DFT results

[r2SCAN] cubic MgNiRuSn (space group No. 216): ħω_p (intraband, unscreened) = 4.52 eV, lowest plasmon frequency = 17.95 eV, plasmonic FOM (−Re ε/Im ε) at 633 nm = 0.20, solar absorptance of an opaque sample = 45 %, T_vis of a 10 nm film = 34 %, mean ε2 over 800–2500 nm (interband only, no Drude term) = 28